r2SCAN+rVV10 gives hexagonal NbRbSSe (space group P6_3mc, no. 186) a ΔHf of -1.26 eV atom⁻¹.

r²SCAN gives orthorhombic yttrium nickel germanide YNiGe (space group Pnma, no. 62) a ΔHf of -0.83 eV atom⁻¹.